{"compound": "Ba2HfO4", "space_group": "I4/mmm", "method": "r2SCAN meta-GGA", "E_f [eV atom⁻¹]": -3.4}
{"compound": "Ca2Co11O22", "space_group": "P-1", "method": "r2SCAN+U", "E_f [eV atom⁻¹]": -1.3}